Compound  Space group  System  Method  Remark  ΔEB(P 2p) relative to P_Ge (q = +1) [eV]
diamond-cubic Ge  Fd3̄m  V_Ge-P_Ge pair, at the measured lattice, charge -1, atom: P with 3 Ge at 2.38 Å, part of the defect  PBEsol ΔSCF on r²SCAN geometries  such values missed their lab check, which had only other elements; the ground state's spin is unsure; one k-point can split like atoms by about 0.3 eV; less sure, as charge may have moved towards the hole  -1.17